formula	case	theory	remark	electron potential energy in vacuum outside the positive polar surface minus that outside the negative one [eV]
vacuum-separated Hf0.5Zr0.5O2 (100) slab containing 4 cation planes and constructed from the non-centrosymmetric orthorhombic structure (space group Pca2_1)	c as the polar axis, Hf layers alternating with Zr layers, each surface carrying 2 adsorbed H2O per 26 Å²	r²SCAN on r²SCAN+rVV10 geometries	not checked against measurements; sensitive to the arrangement of H	-0.26
vacuum-separated HfO2 (011) slab containing 8 cation planes and constructed from the non-centrosymmetric orthorhombic structure (space group Pca2_1)	polar axis ∥ c, 1×2 cell (74 Å²), OH⁻ adsorption on the (+) face and H⁺ adsorption on the (−) face, 1 each per cell	PBEsol on r²SCAN+rVV10 geometries	not checked against measurements; sensitive to the arrangement of H	-0.36